Calculated properties

With PBE, we obtain for Fe₂CaO₄ in P-1 (remark: not the ground state) a volume per atom of 11.5 Å3/atom.
Calculations on Sc₂Sb₂S₃Te₃ in Cm with LDA yield a volume per atom of 25.7 Å3/atom.